DFT results

MgZnGe2O6 [R3] by revPBE -> me* 0.27 m0
Ge2Si3 [No. 44], +0.5% uniaxial deformation along [001] by PBEsol -> me* 0.26 m0
ZrTiSeS3O2, two-dimensional structure, strained +2% along both in-plane axes by LDA (remark: doubtful) -> me* 0.64 m0
InF3 [No. 62], with the lattice vectors of BiF3 by PBE -> me* 0.44 m0
TiSi3O8 [No. 156], with the lattice vectors of GeSi3O8 by PBE (remark: doubtful) -> me* 4.29 m0
Be3ZnO3Se [Pm], +0.75% uniaxial strain along [100] by PBEsol (remark: doubtful: the gap is so narrow that the bands may be inverted) -> me* 0.36 m0
Zn8S7Se [No. 156] by vdW-DF2 -> me* 0.13 m0
LaInV2O8 [No. 119] by PBEsol -> me* 1.58 m0
InGa2AlSb4 [No. 6] by LDA -> me* 0.02 m0
CaSrPt2O6 [No. 187] by mBJ -> me* 1.28 m0
LiOH [No. 129], ε_biax = +1% in the (001) plane by r2SCAN+D3(BJ) -> me* 0.68 m0
Ba2TiSnO6 [P4/mmm], +2% biaxial strain in the (110) plane by SCAN -> me* 0.39 m0
Sc2LuAlO6 [No. 187], under 6 GPa by r²SCAN -> me* 0.58 m0
W2Se3Te [P3m1], at 2 GPa by rev-vdW-DF2 -> me* 0.45 m0
cubic Rb2KInF6 by r²SCAN -> me* 0.56 m0
Ga2AlB3N6 [No. 146], under 1.5 GPa by rev-vdW-DF2 -> me* 0.46 m0
In2GaP3 [No. 44], under uniaxial strain of +1.6% in the [010] direction, other dimensions fixed by PBEsol+D3 -> me* 0.07 m0
LaCuSTe [No. 14], ε_biax = -0.75% in the (010) plane by r²SCAN -> me* 0.38 m0
ScAlO3 [R32] by r²SCAN -> me* 2.01 m0
YScGaN3 [No. 156], under uniaxial strain of +2% in the [11-20] direction, other dimensions fixed by revPBE (remark: doubtful) -> me* 0.36 m0
Sn2Ge2Se3Te [No. 6] by GLLB-SC -> me* 0.32 m0
14H-SiC, -1.6% uniaxial deformation along [1-100] by GFN1-xTB (tight binding) -> me* 0.61 m0; vs expt.: unstrained SiC (phase not stated): electron mass 0.6 m_e (mean value)
SnO2 [Fd-3m] by PBEsol -> me* 0.25 m0; vs expt.: SnO2 (P42/mnm): electron mass 0.3 m_e (density-of-states)
LiSe2O2Cl [No. 44] by PBEsol+D3 -> me* 1.17 m0
CaYbMg4Bi4 [No. 12] by PBEsol -> me* 0.04 m0
PtBrCl [No. 9], +1.5% equibiaxial strain in (010), other strain components zero by rev-vdW-DF2 -> me* 0.60 m0
cubic perovskite SrZrO3 by PBE -> me* 0.51 m0
HfZrSn2O8 [No. 6], with the lattice vectors of HfZrTi2O8 by PBEsol -> me* 0.62 m0
GaAl2InO6 [R3], +1.5% shear strain between [1-100] and [0001] by r²SCAN (remark: doubtful: the differences between the cells may be largely numerical noise or rounding) -> me* 0.32 m0
Be2ZnF6 [No. 21] by r²SCAN -> me* 0.77 m0
Li4TiS4 [No. 121] by PBEsol -> me* 1.03 m0
Li3Cl2Br [No. 187] by MS2 -> me* 0.50 m0